According to r2SCAN+rVV10, TiU2K2Se6 in No. 12 has a N(EF) with SOC of 0.23 per eV per atom.
According to r²SCAN, Sn3ZnRh4Ca2 in No. 115 has a N(EF) with SOC of 0.43 per eV per atom.
At the r²SCAN level, SrPdSn2Ge in I4mm shows a N(EF) with SOC of 0.30 per eV per atom.
According to r²SCAN, Pt2Sb in No. 36 has a N(EF) with SOC of 0.49 per eV per atom.
At the r²SCAN level, Pb3Cd3Y2 in No. 47 shows a N(EF) with SOC of 0.43 per eV per atom.
According to r²SCAN, PtZrSc2 in No. 63 has a N(EF) with SOC of 1.17 per eV per atom and a binding energy per atom relative to free atoms (SOC included) of 5.36 eV per atom.
At the r²SCAN level, Sn5Fe2Hf4 in No. 10 shows a N(EF) with SOC of 0.41 per eV per atom.
At the r²SCAN level, AuPt5Mg6 in No. 65 shows a N(EF) with SOC of 0.23 per eV per atom.
According to r²SCAN, AgIr3Ca2Ge4 in No. 115 has a N(EF) with SOC of 0.54 per eV per atom.
At the r²SCAN level, Sn2Pd6Ge in No. 189 shows a N(EF) with SOC of 0.20 per eV per atom.
According to r²SCAN, Fe2PdPt3 in Fddd has a N(EF) with SOC of 0.57 per eV per atom.
According to r²SCAN, InPt8Fe2 in No. 12 has a N(EF) with SOC of 0.65 per eV per atom.
At the r²SCAN level, Y2Sc4Sn3O2 in I4/mmm shows a N(EF) with SOC of 0.53 per eV per atom.
According to r²SCAN, Ga3IrHf2 in No. 8 has a N(EF) with SOC of 0.46 per eV per atom.
According to r2SCAN+U+rVV10, PdCuTlCl5 in No. 15 has a N(EF) with SOC of 0.18 per eV per atom.
According to r²SCAN, Hf2Al3 in Fdd2 has a N(EF) with SOC of 0.45 per eV per atom and a binding energy per atom relative to free atoms (SOC included) of 5.05 eV per atom.
According to r²SCAN, Al12AuLa4 in No. 229 has a N(EF) with SOC of 0.39 per eV per atom.
At the r²SCAN level, NbTaC2 in No. 160 shows a N(EF) with SOC of 0.07 per eV per atom and a binding energy per atom relative to free atoms (SOC included) of 7.89 eV per atom.
According to r²SCAN, Au6TiMg in No. 12 has a N(EF) with SOC of 0.43 per eV per atom.
According to r²SCAN, MgWRh2 in P4/mmm has a N(EF) with SOC of 0.55 per eV per atom and a binding energy per atom relative to free atoms (SOC included) of 5.28 eV per atom.
According to r²SCAN, YMg5Ir in Cmcm has a N(EF) with SOC of 0.37 per eV per atom and a binding energy per atom relative to free atoms (SOC included) of 3.02 eV per atom.
At the r²SCAN level, Al2AuPd2 in No. 36 shows a N(EF) with SOC of 0.32 per eV per atom.
According to r²SCAN, GaIrCoZr in No. 216 has a N(EF) with SOC of 0.29 per eV per atom.
At the r2SCAN+rVV10 level, Ir3PdSe8 in No. 12 shows a N(EF) with SOC of 0.45 per eV per atom.
At the r²SCAN level, CuPt2Mo in No. 47 shows a N(EF) with SOC of 0.58 per eV per atom.
At the r²SCAN level, PtPd2MgB in No. 123 shows a N(EF) with SOC of 0.51 per eV per atom.
At the r²SCAN level, Au5Pd2La5 in No. 12 shows a N(EF) with SOC of 0.58 per eV per atom.
According to r²SCAN, ScCoNiSn in F-43m has a N(EF) with SOC of 0.23 per eV per atom.
According to r²SCAN, Au2LaCa in No. 225 has a N(EF) with SOC of 0.72 per eV per atom.
At the r²SCAN level, AlTaY in No. 129 shows a N(EF) with SOC of 0.51 per eV per atom and a binding energy per atom relative to free atoms (SOC included) of 5.30 eV per atom.
According to r²SCAN, Au12Cu6Ge in No. 148 has a N(EF) with SOC of 0.29 per eV per atom.
According to r²SCAN, Zn2Pd5Sb in No. 42 has a N(EF) with SOC of 0.35 per eV per atom.